DFT results

r²SCAN+rVV10 predicts that the polar Pca2₁ phase of ZrO2 with 18.8 cat.% Fe and compensating vacancies on 4.69% of O sites (relaxed lattice parameters and positions (zero stress), one Zr26Fe6O61 SQS, no configurational averaging) has an effective coordination number of iron of 5.1, an average bond length of Fe of 2.003 angstrom, an effective coordination number of zirconium of 6.5, an average bond length of Zr of 2.134 angstrom, an effective coordination number of oxygen of 3.3 and an average bond length of O of 2.109 angstrom.

r²SCAN+rVV10 gives Fe-doped monoclinic ZrO2 (P21/c) with Fe on 6.25% of cation sites and charge-compensating vacancies on 1.56% of O sites (relaxed lattice parameters and positions (zero stress), one Zr30Fe2O63 SQS, no configurational averaging) an effective coordination number of iron of 5.4, an average bond length of Fe of 2.037 angstrom, an effective coordination number of zirconium of 6.6, an average bond length of Zr of 2.137 angstrom, an effective coordination number of oxygen of 3.4 and an average bond length of O of 2.132 angstrom.